First-principles data

[DFT-r2SCAN] orthorhombic BaSrRu₂O₆ (space group #44), +0.75% uniaxial strain parallel to [001]: cell parameter a = 5.604 Å, b-axis lattice constant = 7.917 Å, c = 5.699 Å, calculated density = 6.870 g cm⁻³, average nearest-neighbor distance = 2.120 Å, smallest first-neighbour distance of strontium = 2.567 Å
[rev-vdW-DF2] MgVI4 (space group C2/m), spins parallel: cell parameter a = 7.119 Å, b-axis lattice constant = 4.110 Å, c = 13.69 Å, calculated density = 4.908 g cm⁻³, average nearest-neighbor distance = 2.875 Å
[DFT-r2SCAN] Fe8Pt (space group I4/mmm), spins ferromagnetic: cell parameter a = 8.721 Å, c = 2.895 Å, calculated density = 9.681 g cm⁻³, average nearest-neighbor distance = 2.464 Å
[r²SCAN+D3(BJ)] monoclinic Hf₆P₃Se₄S₂ (space group #12): cell parameter a = 6.351 Å, b-axis lattice constant = 11.00 Å, c = 9.359 Å, calculated density = 8.037 g cm⁻³, average nearest-neighbor distance = 2.576 Å, lattice parameter β (conventional cell) = 102.7 °